Within r2SCAN+rVV10, TiO2 in the rutile structure with Ti partially replaced by In and Mo (2 and 1, respectively, in 8 formula units) (lowest-energy atomic arrangement found, Imm2 after optimization at zero stress) (remark: not checked against measurements) is found to have a largest displacement of O from its ideal site of 0.20 Å.
perovskite SrTiO3 with 2 Na for Sr and 1 O vacancy in 4 formula units (lowest arrangement found, stress-free, space group Cm) was studied in r2SCAN+rVV10 (remark: not checked against measurements), where its largest displacement of O from its ideal site equals 0.75 Å.
perovskite SrTiO3 with 1 Hf for Ti in 4 formula units ((001) film at -3% biaxial strain, space group P4) was studied in r2SCAN+rVV10 (remark: not checked against measurements; for one orientation of the dopants), where its largest displacement of O from its ideal site equals 0.45 Å.
rutile TiO2 with 1 Be for Ti and 1 W for Ti in 8 formula units (lowest arrangement found, stress-free, space group P1) was studied in r2SCAN+rVV10 (remark: not checked against measurements; the rutile cell is partly reconstructed), where its largest displacement of O from its ideal site equals 0.29 Å.
the 8-formula-unit SrZrO3 perovskite supercell with 4 Ba substituted for Sr (one quasi-random cell, stress-free, space group Pmm2) was studied in r2SCAN+rVV10 (remark: not checked against measurements), where its largest displacement of O from its ideal site equals 0.39 Å.
perovskite-type SrTiO3 in which tantalum replaces 1 of the titanium atoms and nitrogen replaces 1 of the oxygen atoms in 8 formula units (most stable configuration found, fully relaxed cell, P1 symmetry) was studied in r2SCAN+rVV10 (remark: not checked against measurements), where its largest displacement of O from its ideal site equals 0.27 Å and its largest displacement of N from its ideal site equals 0.04 Å.
Within r2SCAN+rVV10, anatase TiO2 with 1 Ga for Ti and 1 Sb for Ti in 8 formula units (lowest arrangement found, stress-free, space group P-42m) (remark: not checked against measurements) is found to have a largest displacement of O from its ideal site of 0.06 Å.
perovskite SrTiO3 with 1 Zr for Ti in 4 formula units ((001) film at -1% biaxial strain, space group P1) was studied in r2SCAN+rVV10 (remark: not checked against measurements; for one orientation of the dopants), where its largest displacement of O from its ideal site equals 0.41 Å.